With harmonic transition-state theory on RPBE//rev-vdW-DF2, we obtain for the elementary step CH3C* → CH3* + C* on the Al-terminated (110) surface of γ-phase TiAl (remark: a lower minimum than the products' lies just after the saddle) a log10 of the reverse rate coefficient in s⁻¹ per surface site at 300 °C, for unit coverages of the reacting species of 2.9.
With PBEsol ΔSCF on r²SCAN+rVV10 geometries, we obtain for a C atom (bonded to O and 2 C, and to Si of the surface) of intact adsorbed acetylacetone (enol) on clean Si(100)-p(2×2) with buckled dimers (adsorbed at a surface density of 0.85 × 10¹⁴ per cm²) (remark: not checked against measurements; at best metastable, as a reacted form is lower) a C 1s XPS chemical shift with respect to the C atom of gaseous acetylacetone that is bonded to O and 2 C and lies 1.31, 1.38 and 1.49 Å from its non-hydrogen neighbours of -2.16 eV.
Calculations on a Zn atom (neighbours O at 1.94, 1.97 and 2.00 Å; H at 1.63 Å; nearest metal Zn at 2.83 Å; 1.63 Å from the defect) at interstitial H (charge -1; as H on metal; nearest metals Zn at 1.6 Å, In at 2.1 Å, Zn at 2.6 Å, Zn at 2.7 Å and Zn at 3.1 Å) in a-In–Ga–Zn–O with cation ratio In:Ga:Zn = 3:1:2 with r2SCAN meta-GGA (remark: not checked against measurements; a learned potential made the glass; usually not the lowest form at this charge; without the cell's charged background, about 0.2 eV higher per unit of positive charge; with the core hole its sign may differ) yield an initial-state Zn 1s core-level binding energy shift relative to the Zn average in the defect-free film of 0.24 eV and an initial-state Zn 1s core-level binding energy shift relative to the same atom in the defect-free structure of 0.13 eV.
Calculations on SiN(CH3)2 adsorbed on Si-terminated Mo3Si(110) with optB88-vdW//rev-vdW-DF2 (remark: the same calculation in rev-vdW-DF2 missed its lab check) yield a formation energy referenced to gas-phase CH4, NH3, SiH4 and H2 of 0.61 eV.
Calculations on the gas-phase ligand exchange TiF4 + Al(CH3)2Cl → TiClF3 + Al(CH3)2F with CCSD(T)//ωB97X-D3(BJ) (remark: not checked against measurements) yield a ΔH of reaction at 298 K of -1.5 kJ mol⁻¹.
Calculations on Mn replacing Mg in rock-salt MgO (charge state +2, 3 unpaired electrons, free-carrier scattering neglected, defect concentration 1 × 10²⁰ cm⁻³) with PBEsol (partly with r²SCAN force constants) + T-matrix and Boltzmann transport (remark: the same calculation in r2SCAN missed its lab check on dopants that give free carriers; the defect's scattering is probably a little low; leaves out scattering by the defect's spin or reorientation) yield an avg. phonon-defect relaxation rate 1/τ_def (f = 2 THz) of 0.25 ns⁻¹, an avg. phonon-defect relaxation rate 1/τ_def (f = 3 THz) of 1.4 ns⁻¹, an avg. phonon-defect relaxation rate 1/τ_def (f = 4 THz) of 6.3 ns⁻¹, an avg. phonon-defect relaxation rate 1/τ_def (f = 6 THz) of 88 ns⁻¹, an avg. phonon-defect relaxation rate 1/τ_def (f = 8 THz) of 95 ns⁻¹ and an avg. phonon-defect relaxation rate 1/τ_def (f = 12 THz) of 150 ns⁻¹.
With r2SCAN meta-GGA, we obtain for P at the Σ3 (112)[1-10] symmetric tilt grain boundary (coherent twin) in bcc Mo (occupying Mo lattice sites, 2.74 solutes per nm²) a smallest distance between an phosphorus atom and any molybdenum atom of 2.55 Å, a phosphorus solute charge by Bader partitioning of -1.05 e and a GB expansion along the plane normal, referenced to the clean GB of -0.10 Å.
With DFT (PBEsol), we obtain for antipolar orthorhombic (Pbca) HfO2 with Al on 12.5% of the cation sites and compensating vacancies on 3.12% of the O sites, with the dopants filling adjacent cation planes in turn, normal to the polar phase's a axis (stress-free, Hf28Al4O62 cell) (remark: not checked against measurements) a ΔE vs. Pca2_1 of 6.2 meV per formula unit.
With DFT (PBEsol), we obtain for wurtzite GaN alloyed with Li and Ti at 2.08% and 4.17% of the cation sites, respectively (zero stress, single Ga45Ti2LiN48 SQS, monodomain state) (remark: not checked against measurements) a stiffness tensor element c11 of 327 GPa, a stiffness tensor element c12 of 127 GPa, a stiffness tensor element c13 of 96 GPa, a stiffness tensor element c33 of 354 GPa and a stiffness tensor element c44 of 86 GPa.
With harmonic transition-state theory on r²SCAN+rVV10//rev-vdW-DF2, we obtain for CNH(ads) → NH(ads) + C(ads) on mixed-terminated (Co/Si) CoSi2(110) (remark: the same calculation in rev-vdW-DF2 missed its lab check on barriers) a 200 °C forward rate constant, log10(k/s⁻¹) of -0.2, a 300 °C forward rate constant, log10(k/s⁻¹) of 1.7, a 400 °C forward rate constant, log10(k/s⁻¹) of 3.0 and a log10 of the reverse rate coefficient in s⁻¹ per surface site at 300 °C, for unit coverages of the reacting species of -3.0.
Calculations on an N vacancy near the interface of Si3N4 on the polar faces of Al0.25Ga0.75N (2.3 Å into the amorphous Si3N4 from interface 2, the N face, (000-1), of Al0.25Ga0.75N against Si3N4, at a site bonded to 3 Si) with HISS (remark: one site in one model; the defect moves or rebonds away from this site; not converged with the cell's size; the same calculation in HSE06 missed its lab check) yield an effective correlation energy U (negative for negative-U behavior), charge state -2 of -1.60 eV.
With transition-state theory on optB88-vdW//r²SCAN+rVV10, we obtain for tetrakis(dimethylamido)hafnium adsorbed on a full inhibitor layer of (dimethylamino)trimethylsilane (bound by SiMe3(NMe2) + H* → SiC3H9* + C2H7N; 3.4 per nm²), less one molecule per cell, on amorphous InGaZnO4 with 6.9 OH per nm² (1.16 nm² cell, gas at 10 Pa) (remark: not checked against measurements; one patch of a glass that a learned potential made; the slab has a lower form; with estimated vibrations) a log₁₀ of the equilibrium fractional surface coverage of the undissociated molecule at 250 °C, reactions excluded of -5.8.
With ωB97M-V/SMD//B3LYP-D4, we obtain for the wet-etch step in which aqueous NH2OH, reacting through its O, breaks the Si-O bond of Si(OH)F2-OSiH3 (cluster model for SiO2) (3 extra explicit H2O, [etchant] = 1 M, associative pathway) (remark: this method missed its lab check) a ΔE‡_elec(gas) contribution to ΔG‡ (25 °C) of 117.7 kJ mol⁻¹, a solvation part of ΔG_act (continuum model, T = 25 °C) of -51.3 kJ mol⁻¹, a zero-point component ΔE_ZPE of the Gibbs activation energy at 25 °C of -9.8 kJ mol⁻¹, a ΔH‡_thermal (25 °C, excl. ZPE) of -5.3 kJ mol⁻¹ and an entropic contribution (−TΔS‡) to the Gibbs free energy of activation at 25 °C of 12.7 kJ mol⁻¹.
Calculations on *Mo(NH3)F2 → *MoF2 + *NH3 on β-Mo2N(001) (Mo/N-terminated) with harmonic transition-state theory on rev-vdW-DF2 (remark: this method missed its lab check on barriers) yield a 200 °C forward rate constant, log10(k/s⁻¹) of 5.6, a 300 °C forward rate constant, log10(k/s⁻¹) of 6.8 and a 400 °C forward rate constant, log10(k/s⁻¹) of 7.7.
With LAK on r²SCAN geometries, we obtain for an O atom (bonded to 1 In and 3 Zn; to 1 In and 2 Zn without the defect; 2.60 Å from the defect) at an O vacancy holding one H (charge -1; as H on metal; the missing O was bonded to 1 Ga and 2 Zn; nearest metals Ga at 1.5 Å, Zn at 1.7 Å, Zn at 1.8 Å, Zn at 2.7 Å and Ga at 3.3 Å) in a-In–Ga–Zn–O with cation ratio In:Ga:Zn = 1:3:6 (remark: such values missed their lab check; a learned potential made the glass; metals trap two of the electrons, and in HSE06 such forms are almost never as stable as charge +1) a ¹⁷O quadrupole coupling C_Q (eQV_zz/h) of 2.18 MHz.
With rev-vdW-DF2, we obtain for a parallel bilayer of MoSe2 on WSe2 in AbA BcB stacking (sites lettered from the bottom, anions in capitals, strained to a common lattice, doped by two symmetric gates, carriers at 300 K, atoms held fixed) (remark: not checked against measurements) a p_1/p_tot (layers numbered from the bottom) at hole doping p_tot = 3×10¹³ cm⁻² of 0.55, a p_2/p_tot (layers numbered from the bottom) at hole doping p_tot = 3×10¹³ cm⁻² of 0.45, a p_1/p_tot (layers numbered from the bottom) at hole doping p_tot = 1×10¹³ cm⁻² of 0.54, a p_2/p_tot (layers numbered from the bottom) at hole doping p_tot = 1×10¹³ cm⁻² of 0.46, a p_1/p_tot (layers numbered from the bottom) at hole doping p_tot = 0.3×10¹³ cm⁻² of 0.54 and a p_2/p_tot (layers numbered from the bottom) at hole doping p_tot = 0.3×10¹³ cm⁻² of 0.46.